{"formula": "amorphous Al2O3 with 7.2 OH per nm²", "case": "Hf atom (bonded to 4 O, and to 2 O of the surface) of intact adsorbed Hf(OtBu)4, coverage 0.45 per nm²", "xc": "HSE06 ΔSCF on r²SCAN+rVV10 geometries", "remark": "its lab check passed, but had no case like this; one small patch, and a learned potential made the glass; the surface is metastable, as it has a lower form; partly dissociated, with a bond stretched by over 18%; its calibration, in a metal, may not carry over; a bond of the surface opens; less sure for a transition metal in a compound", "BE(Hf 4f7/2) relative to E_vac of the surface prior to adsorption (single-line experimental calibration) [eV]": 21.60}